Simulation summary

- La3Ga5HfO14 (P321): HSE06 calculated band gap 5.56 eV
- Sn5Te6 (R-3m): HSE06 calculated band gap 0.00 eV
- Sr8Ca18HgO27 (R-3m): G0W0 with spin-orbit coupling calculated band gap 4.28 eV
- SnICl (Pnma): HSE06 calculated band gap 3.15 eV
- Ag2HgSiSe4 (I-42m): HSE06 calculated band gap 0.89 eV
- Bi4Sb2S9 (C2/c): DD-RSH-CAM with spin-orbit coupling calculated band gap 1.69 eV
- La2(HPO3)3 (Pnma): DD-RSH-CAM with spin-orbit coupling calculated band gap 9.40 eV
- strontium nitrate (Sr(NO3)2) (Pa-3): DD-RSH-CAM with spin-orbit coupling calculated band gap 9.26 eV
- Pd15InB8 (Cm): r2SCAN calculated band gap 0.00 eV
- LiPbCoO4 (Imma): r²SCAN+U calculated band gap 1.86 eV
- Zn2OS (I-42d): r2SCAN calculated band gap 1.72 eV [experimental value: ZnO0.5S0.5 (alloy): band gap = 2.6 eV (films by pulsed laser deposition and ALD)]
- Sr8Pt7GeTe8O48 (P312): r²SCANh calculated band gap 3.81 eV
- Ca2Ti3O8 (C2/m): an optimally tuned hybrid calculated band gap 5.05 eV
- AgGaAl4S8 (P-42m): HSE06 calculated band gap 3.04 eV
- CsBiSiS4 (P21/c): HSE06 with spin-orbit coupling calculated band gap 2.62 eV
- CdSb2O4 (P42/mbc): HSE06 calculated band gap 3.73 eV
- Sr5Sb2O2 (Ima2): G0W0 with spin-orbit coupling calculated band gap 2.37 eV
- Zn4Ti5SnO16 (Cm): r²SCANh calculated band gap 3.72 eV
- NaY(PO4)F (C2/m): HSE06 calculated band gap 7.49 eV
- MgBeSi2P4 (I-4): HSE06 calculated band gap 1.97 eV
- Cs12Hg11GeSb12Se36 (Cm): HSE06 calculated band gap 1.75 eV
- CdGa2Se2S2 (C2): HSE06 calculated band gap 2.79 eV [experimental value: CdGa2Se2S2 (phase not stated): band gap = 2.67 eV (300 K, direct, absorption)]
- K2C2O4 (Pbam): HSE06 calculated band gap 4.43 eV
- Cu2ZnSiTe2S2 (C2): HSE06 calculated band gap 1.63 eV